At the VASP (PBEsol) level, aluminum-doped 4H-SiC with a doping concentration of 10^18.6 cm⁻³, grown at 1600 °C, an anion share of 1 and a hydrogen pressure of 10^−1 bar (remark: hydrogen from H2 or its compound with the anion, whichever gives it the lower chemical potential) shows a log₁₀ of the valence-band hole concentration in cm⁻³ of 17.91, a base-10 logarithm of the compensating charge per cubic centimeter of 13.04 and a supersaturation expressed as a chemical potential difference of -0.973 eV. According to HSE06 defect energies in mass action, WS2:Ta (N_Ta = 10^19 cm⁻³, T_growth = 900 °C, anion share = 0.6) has a log₁₀ of the valence-band hole concentration in cm⁻³ of 17.75 and a supersaturation expressed as a chemical potential difference of -0.923 eV. According to HSE06 defect energies in mass action, 10^18.35 cm⁻³ Al-doped 4H-SiC from growth at 1200 °C and anion share 1 has a log₁₀ of the valence-band hole concentration in cm⁻³ of 17.30, a base-10 logarithm of the compensating charge per cubic centimeter of 12.99 and a supersaturation expressed as a chemical potential difference of -0.116 eV. According to our DFT code (r2SCAN), ZnTe:N (N_N = 10^16.5 cm⁻³, T_growth = 900 °C, anion share = 0) has a log₁₀ of the valence-band hole concentration in cm⁻³ of 17.47 and a base-10 logarithm of the compensating charge per cubic centimeter of 12.82. According to VASP (PBEsol with hybrid band edges), WS2 grown at 1000 °C with anion share 0.9, incorporating 30% MoS2 and 10^20.7 niobium atoms per cm³ has a log₁₀ of the valence-band hole concentration in cm⁻³ of 20.70 and a supersaturation expressed as a chemical potential difference of 0.149 eV. According to VASP (PBEsol), Ga-doped Si with a doping level of 10^18.5 cm⁻³ and a growth temperature of 1200 °C has a log₁₀ of the valence-band hole concentration in cm⁻³ of 18.42, an acceptor level measured from the valence-band edge of 0.0362 eV and a supersaturation expressed as a chemical potential difference of -0.714 eV. According to our DFT code (r2SCAN), Na/Pb co-doped SnO (Na: 10^19.56 cm⁻³, Pb: 10^19.4 cm⁻³, growth temperature: 300 °C, anion share: 1) has a log₁₀ of the valence-band hole concentration in cm⁻³ of 19.60, a log10 of the solubility limit in cm⁻³ of 19.14 and a supersaturation expressed as a chemical potential difference of 0.0718 eV. At the VASP (PBEsol with hybrid band edges) level, Ga-doped Ge with a doping level of 10^20.48 cm⁻³ and a growth temperature of 750 °C shows a log₁₀ of the valence-band hole concentration in cm⁻³ of 20.48 and an acceptor level measured from the valence-band edge of 0.00817 eV. According to VASP (PBEsol with hybrid band edges), 10^20.48 cm⁻³ Ga-doped Ge–10 at.% Si grown at a temperature of 850 °C has a log₁₀ of the valence-band hole concentration in cm⁻³ of 20.48 and an acceptor level measured from the valence-band edge of 0.0117 eV. At the VASP (PBEsol) level, SnS grown at 700 °C with anion share 1, incorporating 30% SnSe and 10^19.6 sodium atoms per cm³ shows a log₁₀ of the valence-band hole concentration in cm⁻³ of 20.28, a log10 of the solubility limit in cm⁻³ of 20.78 and a supersaturation expressed as a chemical potential difference of -0.409 eV. According to our DFT code (r2SCAN), InSe grown at 325 °C with anion share 1, incorporating 20% GaSe and 10^15 cadmium atoms per cm³ has a log₁₀ of the valence-band hole concentration in cm⁻³ of 15.00, an acceptor level measured from the valence-band edge of 0.0719 eV and a supersaturation expressed as a chemical potential difference of -0.0202 eV. According to HSE (33% exact exchange) defect energies in mass action, CdTe:P (N_P = 10^16.5 cm⁻³, T_growth = 700 °C, anion share = 0.6) has a log₁₀ of the valence-band hole concentration in cm⁻³ of 16.50 and a supersaturation expressed as a chemical potential difference of -0.259 eV.